First-principles data

tetragonal AgCu2Ga (P4/mmm, tetragonal), at the lattice parameters of RhCu2Ga by r²SCAN-L => D(E) averaged from about 0.2 eV below to about 0.2 eV above E_F 0.279 states/eV per atom, Fermi velocity averaged over the Fermi surface 10.91 10⁵ m/s
hexagonal Ti6CSb2 (P-62m, hexagonal) by r²SCAN-L => D(E) averaged from about 0.2 eV below to about 0.2 eV above E_F 0.917 states/eV per atom
Ba5In (P4/mmm), +2.4% biaxial strain in the (100) plane by DFT-r2SCAN => D(E) averaged from about 0.2 eV below to about 0.2 eV above E_F 1.429 states/eV per atom, strain energy 4.816 meV/atom, avg. in-plane stress (+ = tension) 0.572 GPa
tetragonal Au5In (P4/mmm, tetragonal) by r²SCAN+SOC => D(E) averaged from about 0.2 eV below to about 0.2 eV above E_F 0.330 states/eV per atom
tetragonal RhLi2Ga (P4/mmm, tetragonal) by DFT-PBEsol => D(E) averaged from about 0.2 eV below to about 0.2 eV above E_F 0.372 states/eV per atom, Fermi velocity averaged over the Fermi surface 5.728 10⁵ m/s, directionally averaged bare plasma frequency 5.448 eV, ħω_p,ab 5.762 eV, Drude plasma energy ħω_p along the c axis 4.758 eV, direction-averaged ρλ 11.18 10⁻¹⁶ Ω m²
rhombohedral Sc2Ni3Pt (R-3m, rhombohedral) by DFT-r2SCAN => D(E) averaged from about 0.2 eV below to about 0.2 eV above E_F 0.709 states/eV per atom
orthorhombic TaNb3AsP3 (Pmm2, orthorhombic) by HISS+SOC => D(E) averaged from about 0.2 eV below to about 0.2 eV above E_F 0.073 states/eV per atom
tetragonal Ag2La3In (P4/mmm, tetragonal), at the lattice parameters of Mg2La3In by r²SCAN+rVV10 (remark: doubtful: the average over energy may be far from the value at the Fermi level itself, and can even change the other way) => D(E) averaged from about 0.2 eV below to about 0.2 eV above E_F 1.021 states/eV per atom